First-principles data

## BrI4Na5 (space group I4/mmm, no. 139)
PET-MAD-S 1.6 (machine-learned potential) results
compression modulus: 19 GPa

## Al4Rh3Ru (space group Pmmm, no. 47)
GGA-PBEsol results
Debye temperature from elastic wave velocities: 547.7 K

## LaLuNb2O8 (space group Cm, no. 8), -2% biaxial strain in the (001) plane
r²SCAN results
a-axis lattice constant: 14.63 angstrom
unit-cell parameter b: 3.813 angstrom
cell length c: 5.623 angstrom
calculated density: 6.649 g/cm3
average nearest-neighbour interatomic distance: 1.985 angstrom
shortest O nearest-neighbour distance: 1.821 angstrom

## MgZrAg (space group P63/mmc)
LAK results
calculated energy gap: 0.00 eV

## MgNZr3 (space group Pmmm, no. 47), -3.6% biaxial strain in the (100) plane, other dimensions held
GGA-PBEsol results
remark: without LO-TO splitting
top zone-centre optical mode: 682 cm-1

## CrZr7 (space group Cmmm, no. 65), on the lattice of Ta7Cr
r²SCAN results
average nearest-neighbour interatomic distance: 2.737 angstrom
mean radius of the first coordination shell around the zirconium site: 3.013 angstrom

## Cu2ZnSnS2Te2 (space group Fmm2)
PET-OMat-S (machine-learned potential) results
lowest optical phonon frequency at Γ (imaginary shown as negative): 55.29 cm-1

## CaMg3N6P2 (space group P1, no. 1)
HSE results
calculated smallest valence-to-conduction band gap at the same k-point: 5.306 eV

## Cs2HgGeSe4 (space group I-42m), -2.4% uniaxial strain along [110]
r²SCAN results
strain averaged over the two transverse directions: 0.835 %

## BaHInSn (space group P3m1, no. 156)
vdW-DF-C09 results
V/N: 25.8 A^3/atom

## Sc2PdAl3 (space group R-3m)
r²SCAN+D3(BJ) results
ΔHf: -0.76 eV per atom

## Li3O4Ta (space group C2/m, no. 12), -1% biaxial strain in the (001) plane
GGA-PBEsol results
remark: without LO-TO splitting
top zone-centre optical mode: 745 cm-1